First-principles data

At the r2SCAN level, La3Ga (space group P21/m) shows an interband part of Im ε(ω) at a photon energy of 3 eV of 11 and an interband part of Im ε(ω) at a photon energy of 5 eV of 5.2.

According to r2SCAN+rVV10, Rb2CrTiS4 (space group Fddd) has a cell volume per atom of 28.1 A^3/atom.

According to r2SCAN+rVV10, K2CuCl3 (space group Pnma) has a bulk/shear modulus ratio of 1.94, a longitudinal sound velocity vL of 3.95 km s⁻¹, a transverse acoustic velocity of 2.18 km s⁻¹, an average sound velocity of 2.43 km s⁻¹, a θ_Debye of 248 K and a κL,min of 0.54 W/(m·K).

At the r2SCAN level, Ti2TaB6 (space group P6/mmm) shows a ρλ figure of merit along the worst transport axis of 9.80 ×10⁻¹⁶ Ω m².

At the r2SCAN level, ScNiZn3 (space group Pm-3m) shows a reflectivity at 450 nm of 48 %, a reflectivity at 550 nm of 56 %, a reflectivity at 633 nm of 67 % and a reflectivity at 650 nm of 68 %.

At the r2SCAN level, YBi2TaO7 (space group Imma) shows a cell volume per atom of 14.3 A^3/atom.

At the r2SCAN level, LaAu9Bi2 (space group R-3m) shows a computed band gap including spin-orbit coupling of 0.00 eV.

According to r2SCAN, SrLaCuSbO6 (space group Pc) has a stiffness coefficient c46 of 0.4 GPa.

At the r2SCAN level, MgHf4In5 (space group P4/mmm) shows a position of the reflectivity dip of 490 nm and a reflectance at the dip minimum of 51 %.

According to r2SCAN + spin-orbit coupling, ThTeO5 (space group C2/c) has a SOC-corrected r2SCAN band gap of 2.78 eV.

According to r2SCAN+rVV10, the Mössbauer signal from 119Sn nuclei in Sn6PoSe5 (space group C2/m) has an average Mössbauer isomer shift (IS) referenced to CaSnO3 or SnO2 of 3.63 mm/s.

According to r2SCAN, CdO (space group R3m) has an incompressibility of 107 GPa. When CdO (Fm-3m) is measured, the bulk modulus is 140 GPa.

According to r2SCAN+rVV10, Ta2IrSe6 (space group C2/m) has a mean atoms-in-molecules (AIM) charge on Ir of 0.08 e, a mean atoms-in-molecules (AIM) charge on Ta of 1.83 e and a mean atoms-in-molecules (AIM) charge on Se of -0.62 e.

According to r2SCAN, Sc6NiRu (space group I4/mmm) has an interband part of Im ε(ω) at a photon energy of 3 eV of 12 and an interband part of Im ε(ω) at a photon energy of 5 eV of 6.5.

At the r2SCAN level, Li4PtRhO6 (space group C2) shows an electron occupation of the 5d subshell per platinum atom of 7.6, a barycentre of the filled part of the Pt 5d band referenced to the valence band edge Ev of -4.03 eV, an electron occupation of the 4d subshell per rhodium atom of 7.0, a barycentre of the filled part of the Rh 4d band referenced to the valence band edge Ev of -3.21 eV, an electron occupation of the 2p subshell per oxygen atom of 5.0 and a barycentre of the filled part of the O 2p band referenced to the valence band edge Ev of -3.61 eV.

At the r2SCAN level, Na3LaBi2S6 (space group C2/m) shows a principal component of the electric field gradient at the lanthanum site of 3.70 ×10²¹ V/m², an electric field gradient asymmetry η at the lanthanum nucleus of 0.16, an abs(CQ) for La of 18.4 MHz, a highest La NQR frequency of 3.94 MHz, a principal component of the electric field gradient at the bismuth site of 0.33 ×10²¹ V/m² and an electric field gradient asymmetry η at the bismuth nucleus of 0.48.

According to r2SCAN, Ba2Ag3Al4Ge (space group P-4m2) has a principal component of the electric field gradient at the barium site of -4.23 ×10²¹ V/m², an electric field gradient asymmetry η at the barium nucleus of 0.67, an abs(CQ) for Ba of 24.2 MHz, a highest Ba NQR frequency of 13.0 MHz, a principal component of the electric field gradient at the germanium site of -9.21 ×10²¹ V/m² and an electric field gradient asymmetry η at the germanium nucleus of 0.00.

At the r2SCAN level, Nb3W2B6 (space group Cmmm) shows a stiffness coefficient c11 of 562 GPa, a stiffness coefficient c12 of 196 GPa, a stiffness coefficient c13 of 189 GPa, a stiffness coefficient c22 of 551 GPa, a stiffness coefficient c23 of 198 GPa and a stiffness coefficient c33 of 527 GPa.

At the r2SCAN level, Sr2Rh9B6 (space group P6/mmm) shows a σ_abs/V for a small spherical nanoparticle in water at λ = 400–700 nm of 21 μm²/μm³ and a σ_abs/V for a small spherical nanoparticle in water at λ = 700–1350 nm of 5.9 μm²/μm³.

According to r2SCAN, BaPt2Al (space group R-3m) has a DOS at EF with SOC of 0.41 per eV per atom.

According to r2SCAN, Nb3WMo6 (space group P21/m) has a density of states at the Fermi energy of 0.43 per eV per atom.

At the r2SCAN+rVV10 level, V2CSe2 (space group R-3m) shows a cell volume per atom of 15.1 A^3/atom.

According to r2SCAN, BaZn2GaAl (space group I4mm) has a principal component of the electric field gradient at the barium site of 3.70 ×10²¹ V/m², an electric field gradient asymmetry η at the barium nucleus of 0.00, an abs(CQ) for Ba of 21.1 MHz, a highest Ba NQR frequency of 10.6 MHz, a principal component of the electric field gradient at the zinc site of -2.13 ×10²¹ V/m² and an electric field gradient asymmetry η at the zinc nucleus of 0.01.

According to r2SCAN, Ti2FeCoRh2Al2 (space group P-4m2) has a normalized volume derivative of the magnetic moment, (V/M)(dM/dV) of 1.41 and a bulk modulus of elasticity of 201 GPa.